formula; symmetry; case; functional; result
Cs2AgRhCl6; No. 225; -; HSE06; calculated smallest direct gap 2.132 eV
Ca2BN2I; No. 166; -; PBE0; calculated smallest direct gap 4.919 eV
CdBe6S7; No. 160; -; HSE06; "calculated smallest direct gap 2.810 eV; hole mass (harmonic mean over directions) 0.712 m_e"
Rb2TaNbO6; Imm2; on the lattice of K2TaNbO6; HSE06; calculated smallest direct gap 3.390 eV
InAl3Sb4; No. 115; -; HSE06@PBE; calculated smallest direct gap 1.676 eV
Y2Sc3In2N7; R3m; -1.5% biaxial strain in the (0001) plane; PBEsol; calculated smallest direct gap 1.063 eV
BaGeTe2; No. 166; -; rSCAN; calculated smallest direct gap 1.862 eV
Al5C3N; No. 186; (10-10) plane strained biaxially by -3%; HSE06; calculated smallest direct gap 2.150 eV